DFT results

compound, space group, case, functional, remark, result
La2MgNiO6, C2/m, -, r²SCAN+U, -, ρ 6.65 g/cm³; formation energy ΔEcp relative to the most competing phases -9 meV/atom
BiFeO4, I41md, -, r²SCAN+U+rVV10, -, ρ 7.56 g/cm³; formation energy ΔEcp relative to the most competing phases 47 meV/atom
TiGeSe3, #70, (131) slab, r²SCAN+rVV10, -, surface energy σ 0.35 J/m2
La3SbN, Cmcm, -, r2SCAN, -, formation energy per atom -1.23 eV atom⁻¹
Be2ZrTiTe2, #38, -, r²SCAN+rVV10, -, calculated bandgap 0.00 eV
Li2Y14IrO14I7Br12, #2, substitutional calcium on the yttrium site (Ca_Y), "the study of a defect (r²SCAN, along one configuration coordinate)", -, room-temperature spectral width of the acceptor emission 0.39 eV; Huang-Rhys factor of the defect 23.1
InAl2As3, #9, hydrogen interstitial defect (H_i), r²SCAN+rVV10, -, binding energy Eb of one inserted H atom -1.91 eV; relaxation volume of one H interstitial 13.1 Å3; ΔM_tot of the cell on adding one H atom 0.00 Bohr magnetons
Ba2YO3F, P4/nmm, -, r2SCAN, -, V/N 18.6 Å³/atom
Cu2FeS3, Cc, (110) surface, r2SCAN, -, surface energy σ 0.57 J/m2
Ba26YPO26, #225, -, r²SCAN0, -, calculated bandgap 2.93 eV
La2BiN, #166, -, r²SCAN+rVV10, the magnetic order is undecided, largest atomic magnetic moment 0.02 Bohr magnetons; μ_0M_s 0.02 T; magnitude of the spin polarization at the Fermi level 9 %
FeTiTe, F-43m, -, r2SCAN, -, V/N 16.6 Å³/atom
BeGaAlSbAsTe, #156, -, r²SCAN+rVV10, -, calculated minimum vertical gap between the valence and conduction bands 0.91 eV
Hf5Si3N, #193, -, r2SCAN, -, net spin moment 0.00 μB/atom
MgIn4Te4, #164, -, r²SCAN+rVV10, -, ρ 6.31 g/cm³; formation energy ΔEcp relative to the most competing phases 41 meV/atom; cohesive energy 2.97 eV atom⁻¹; density of states at the Fermi level 0.35 per eV per atom
Mg2HfTiPd4Cd2, #12, -, r2SCAN, -, formation energy ΔEcp relative to the most competing phases 37 meV/atom; density of states at the Fermi level 0.34 per eV per atom